ωB97M-V//ωB97X-D3(BJ) gives dissociative electron ionisation of an isolated ZrCl₂Br₂ molecule into ZrClBr₂⁺, atomic chlorine and 2 outgoing electrons (remark: not checked against measurements) a thermochemical threshold energy at 0 K of 12.63 eV.
ωB97M-V//ωB97X-D3(BJ) predicts that the gas-phase dissociative ionization e⁻ + SnMe2(SiH3) → SnMe2 + SiH3⁺ + 2 e⁻ (remark: not checked against measurements) has a thermochemical threshold energy at 0 K of 9.62 eV.
PBE0-D3(BJ)//ωB97X-D3(BJ) predicts that the electron-induced cleavage of a free SiCl₂(NH₂)₂ molecule into neutral SiCl₂(NH₂), the NH₂⁺ fragment ion and 2 outgoing electrons (remark: not checked against measurements) has a thermochemical threshold energy at 0 K of 15.65 eV.
B2GP-PLYP-D3(BJ)//ωB97X-D3(BJ) predicts that the gas-phase dissociative electron attachment e⁻ + GeMe(OH) → Ge(OH) + CH3⁻ (remark: not checked against measurements) has a thermochemical threshold energy at 0 K of 2.79 eV.
CCSD(T)//ωB97X-D3(BJ) gives the formation of the AlH₂⁺/F⁻ ion pair in electron collisions with free AlH₂F molecules (remark: not checked against measurements) a thermochemical threshold energy at 0 K of 10.60 eV.
ωB97M-V//ωB97X-D3(BJ) predicts that dissociative electron attachment to gas-phase InF(OH)₂ producing InF(OH)⁻ and OH (remark: not checked against measurements) has a thermochemical threshold energy at 0 K of 0.67 eV.
ωB97M-V//ωB97X-D3(BJ) gives the gas-phase dissociative ionization e⁻ + Mg(OH)(OEt) → Mg(OEt) + OH⁺ + 2 e⁻ (remark: not checked against measurements) a thermochemical threshold energy at 0 K of 17.66 eV.
CCSD(T)//ωB97X-D3(BJ) gives the dipolar dissociation (DD) channel e⁻ + Si(SiH₃)₂ → [SiH₃]⁻ + [Si(SiH₃)]⁺ + e⁻ (gas phase) (remark: not checked against measurements) a thermochemical threshold energy at 0 K of 8.93 eV.
r2SCAN-D4//ωB97X-D3(BJ) gives the gas-phase ion-pair formation e⁻ + P2 → P⁺ + P⁻ + e⁻ (parent molecule: diphosphorus) (remark: not checked against measurements) a thermochemical threshold energy at 0 K of 14.67 eV.
r2SCAN-D4//ωB97X-D3(BJ) gives the gas-phase dissociative ionization e⁻ + SiH3(iPr-amd) → SiH2(iPr-amd) + H⁺ + 2 e⁻ (iPr-amd: N,N'-diisopropylacetamidinato) (remark: not checked against measurements) a thermochemical threshold energy at 0 K of 17.17 eV.
r2SCAN-D4//ωB97X-D3(BJ) gives dissociative electron ionisation of an isolated CoH(CO) molecule into Co(CO)⁺, atomic hydrogen and 2 outgoing electrons (remark: not checked against measurements) a thermochemical threshold energy at 0 K of 10.24 eV.
CCSD(T)//ωB97X-D3(BJ) predicts that dissociative ionisation of gas-phase CF₂ClCF₂Cl by electron impact, giving CF₂Cl⁺, neutral CF₂Cl and 2 outgoing electrons (parent molecule: 1,2-dichlorotetrafluoroethane) has a thermochemical threshold energy at 0 K of 12.35 eV.
ωB97M-V//ωB97X-D3(BJ) gives the electron-induced cleavage of a free TaCl(NH₂) molecule into neutral TaCl, the NH₂⁺ fragment ion and 2 outgoing electrons (remark: not checked against measurements; a ground state's spin is unsure; spin-contaminated) a thermochemical threshold energy at 0 K of 15.70 eV.
B2GP-PLYP-D3(BJ)//ωB97X-D3(BJ) predicts that the gas-phase ion-pair formation e⁻ + GeCl2(NCMe) → GeCl2⁻ + MeCN⁺ + e⁻ (NCMe: acetonitrile) (remark: not checked against measurements) has a thermochemical threshold energy at 0 K of 11.15 eV.
PBE0-D3(BJ)//ωB97X-D3(BJ) predicts that the gas-phase dissociative ionization e⁻ + WO2(NEtMe)2 → WO2(NEtMe)⁺ (rearranged) + NEtMe + 2 e⁻ (remark: not checked against measurements) has a thermochemical threshold energy at 0 K of 11.72 eV.
r2SCAN-D4//ωB97X-D3(BJ) predicts that dissociative ionization of gaseous Zn(GeH₃)Cl to ZnCl⁺ + GeH₃ + 2e⁻ by electron impact (remark: not checked against measurements) has a thermochemical threshold energy at 0 K of 12.01 eV.
r2SCAN-D4//ωB97X-D3(BJ) predicts that the formation of the C₂F⁺/H⁻ ion pair in electron collisions with free C₂HF molecules (parent molecule: fluoroacetylene) (remark: not checked against measurements) has a thermochemical threshold energy at 0 K of 15.82 eV.
r2SCAN-D4//ωB97X-D3(BJ) gives the gas-phase dissociative electron attachment e⁻ + CdMe2 → CdMe + CH3⁻ (remark: not checked against measurements) a thermochemical threshold energy at 0 K of 2.56 eV.
CCSD(T)//ωB97X-D3(BJ) predicts that the gas-phase dissociative ionization e⁻ + MoMe2 → MoMe + CH3⁺ + 2 e⁻ (remark: not checked against measurements) has a thermochemical threshold energy at 0 K of 12.11 eV.
r2SCAN-D4//ωB97X-D3(BJ) predicts that the gas-phase dissociative electron attachment e⁻ + InCl3(NMe3) → InCl2(NMe3) + Cl⁻ (remark: not checked against measurements) has a thermochemical threshold energy at 0 K of 0.43 eV.
CCSD(T)//ωB97X-D3(BJ) predicts that dissociative electron capture by gaseous TaO₂I to give TaOI + O⁻ (remark: not checked against measurements; a ground state's spin is unsure) has a thermochemical threshold energy at 0 K of 5.69 eV.
CCSD(T)//ωB97X-D3(BJ) predicts that H⁺ fragment ion production via e⁻ + LaH₂(NH₂) → LaH(NH₂) + H⁺ + 2e⁻ in the gas phase (remark: not checked against measurements) has a thermochemical threshold energy at 0 K of 16.53 eV.
ωB97M-V//ωB97X-D3(BJ) predicts that the gas-phase dissociative ionization e⁻ + TiCpF → TiCp + F⁺ + 2 e⁻ (remark: not checked against measurements; a ground state's spin is unsure) has a thermochemical threshold energy at 0 K of 24.18 eV.
PBE0-D3(BJ)//ωB97X-D3(BJ) gives the gas-phase dissociative electron attachment e⁻ + SiMe3(OPh) → SiMe3 + OPh⁻ (remark: not checked against measurements) a thermochemical threshold energy at 0 K of 1.94 eV.